First-principles data

Calculations on a free-standing (100) film of 2 cation layers cut from non-polar orthorhombic (Pbcn) HfO2 (indexed on a 4.9 × 5.7 × 5.2 Å cell, bare) with LDA on r2SCAN+rVV10 geometries (remark: not checked against measurements) yield a bulk energy difference ΔE, parent phase minus monoclinic (P21/c) phase of 184.9 meV per cation.